DFT results

1. Cu6Zn5Al (space group Cmmm), (010) facet, slab thickness = 6.3 Å: HSE12s work function 4.6 eV
2. CdI2 (cadmium diiodide), point defect Ag_Cd in a sheet, 1-in-16 replacement: DFT (r2SCAN) work function 6.2 eV